Computed values

Bi2SSe2, isolated sheet / PET-OMat-S (machine-learned potential) / enthalpy of formation -0.4 eV atom⁻¹
Cu2O (Pn-3m), +1.2% biaxial strain in the (110) plane / PBE0 / calculated minimum direct energy gap 2.808 eV [experiment: unstrained Cu2O (cuprite, Pn-3m): band gap = 2.06 eV]
InGaAs2 (R3m), -4.5% biaxial strain in the (0001) plane / PBE / volume 25 Å3/atom
ordered Hf0.25Zr0.25Ti0.5Si (Pmmm) / PET-MAD-S 1.6 (machine-learned potential) / volume 16 Å3/atom
Hf2NiCu (Amm2), +0.8% biaxial strain in the (010) plane / PET-OMat-S (machine-learned potential) / volume 17 Å3/atom
Cu2ZnSnO4 (P-3m1) / PBE / DOS within ~0.2 eV of EF 0.655 states/eV per atom
tetragonal SrTiO3 (I4/mcm), +1.5% uniaxial strain along [001] / PBEsol / E(ε) − E(0) 2.053 meV/atom / uniaxial stress σ (positive in tension) 3.833 GPa
ZrWS4 (P2/m) / rev-vdW-DF2 / D_calc 5.735 g cm⁻³ / average nearest-neighbor distance ⟨dNN⟩ 2.462 Å / a-axis length 5.819 Å / lattice constant b 3.395 Å / c-axis lattice parameter 5.911 Å / lattice parameter β (conventional cell) 90.23 degrees
VSnS4 (P3m1), +0.5% biaxial strain in the (0001) plane / LDA / maximum site-projected spin moment 1.005 μ_B
PbSnSTe (R3m), +1.2% biaxial strain in the (0001) plane / PBEsol / volume 29 Å3/atom
InNbCGe (R3m) / PBE / calculated band gap Eg 0.0 eV
CsVMo2O8 (P-3m1), at 8 GPa / HSE03 / maximum site-projected spin moment 1.639 μ_B